Simulation summary

When K4SnBr6 (R-3c) is calculated with r2SCAN+rVV10, the 3p orbital population per K atom (occupied states) is 6.0, the K 3p-band center vs. VBM (occupied states) is -13.19 eV, the 5s orbital population per Sn atom (occupied states) is 1.9, the Sn 5s-band center vs. VBM (occupied states) is -4.89 eV, the 5p orbital population per Sn atom (occupied states) is 1.5 and the 4p orbital population per Br atom (occupied states) is 5.6.